DFT results

[DFT-r2SCAN] amorphous In-Ga oxide (In:Ga = 1:5), In atom (bonded to 6 O; to 5 O without the defect; 2.49 Å from the defect) at an O vacancy (charge +2; the missing O was bonded to 1 In and 2 Ga; nearest metals Ga at 2.1 Å, Ga at 2.4 Å, In at 2.5 Å, Ga at 3.6 Å and Ga at 3.6 Å) (remark: not checked against measurements; a learned potential made the glass; includes a lasting rearrangement of the glass; without the cell's charged background, about 0.2 eV higher per unit of positive charge; with the core hole its sign may differ): In 1s binding energy shift in the initial-state approximation, relative to the In mean in the pristine film = 0.23 eV, initial-state In 1s core-level binding energy shift relative to the same atom in the defect-free structure = 0.35 eV
[DFT-r2SCAN] amorphous oxide with a metal composition of In:Ga:Zn = 1:4:1, In atom (with a share of the trapped electrons; neighbours O at 2.11, 2.17, 2.24, 2.46 and 2.46 Å; nearest metal Ga at 2.56 Å; 2.75 Å from the defect) at interstitial H (charge -1; as a hydroxyl; nearest metals In at 2.4 Å, Ga at 2.5 Å, Ga at 2.7 Å, In at 2.8 Å and In at 2.8 Å) (remark: not checked against measurements; a learned potential made the glass; metals trap two of the electrons, and in HSE06 such forms are almost never as stable as charge +1; includes a lasting rearrangement of the glass; without the cell's charged background, about 0.2 eV higher per unit of positive charge; with the core hole its sign may differ): In 1s binding energy shift in the initial-state approximation, relative to the In mean in the pristine film = -0.01 eV, initial-state In 1s core-level binding energy shift relative to the same atom in the defect-free structure = -0.23 eV
[DFT-r2SCAN] amorphous oxide with a metal composition of In:Ga:Zn = 10:1:1, In atom (bonded to 5 O; 3.12 Å from the defect) at interstitial H (charge -1; as H on metal; nearest metals Ga at 1.6 Å, In at 2.9 Å, In at 3.1 Å, Zn at 3.2 Å and In at 3.3 Å) (remark: not checked against measurements; a learned potential made the glass; the structure isn't a minimum in HSE06; usually not the lowest form at this charge; without the cell's charged background, about 0.2 eV higher per unit of positive charge; with the core hole its sign may differ): In 1s binding energy shift in the initial-state approximation, relative to the In mean in the pristine film = 0.08 eV, initial-state In 1s core-level binding energy shift relative to the same atom in the defect-free structure = 0.07 eV
[DFT-r2SCAN] a-InGaO (In:Ga = 3:1), In atom (bonded to 5 O; 3.30 Å from the defect) at an O vacancy (charge 0; the missing O was bonded to 4 In; nearest metals In at 1.8 Å, In at 2.0 Å, In at 2.4 Å, In at 2.6 Å and In at 3.3 Å) (remark: not checked against measurements; a learned potential made the glass; it may ionize in a larger cell; with the core hole its sign may differ): In 1s binding energy shift in the initial-state approximation, relative to the In mean in the pristine film = 0.30 eV, initial-state In 1s core-level binding energy shift relative to the same atom in the defect-free structure = 0.13 eV